DFT results

Calculations on CaLa3Au2 (space group Pmc21) with r²SCAN yield a compression modulus of 43 GPa.

With r²SCAN, we obtain for Ag6CaF12 (space group P1, no. 1) a compression modulus of 46 GPa.

Calculations on As6Hf2Sr3Zr (space group C2/m, no. 12) with r²SCAN yield a compression modulus of 74 GPa.

Calculations on NaBS2O8 (space group P2/c) with r²SCAN yield a compression modulus of 33 GPa.

Calculations on As2Cs4MnS8 (space group P-1, no. 2) with r2SCAN+rVV10 yield a compression modulus of 18 GPa.

Calculations on BaCa2In2Mg2 (space group R-3m, no. 166) with r²SCAN yield a compression modulus of 28 GPa.

With r²SCAN, we obtain for IrRh6Sc (space group Fm-3m, no. 225) a compression modulus of 258 GPa.

With r²SCAN, we obtain for ordered La3Sn0.5Ge0.5 (space group P4/mmm, no. 123) a compression modulus of 45 GPa.

Calculations on N2SiTi4 (space group Cmcm, no. 63) with r²SCAN yield a compression modulus of 206 GPa.

With r²SCAN, we obtain for In7La3 (space group Cmmm, no. 65) a compression modulus of 48 GPa.

Calculations on Ca3Ag (space group Cmcm) with r²SCAN yield a compression modulus of 24 GPa.

With r²SCAN, we obtain for Co2Ga2Mg (space group P4/m, no. 83) a compression modulus of 116 GPa.